DFT results

## LiBaP (P6₃/mmc), (112̄0)-oriented surface, film 11.2 angstroms in thickness
WC results
calculated band gap Eg: 0.65 eV

## Ca6Mg2O (Fm-3m), (111) surface, 5.8 Å film
DFT-HSE06 results
calculated band gap Eg: 0.00 eV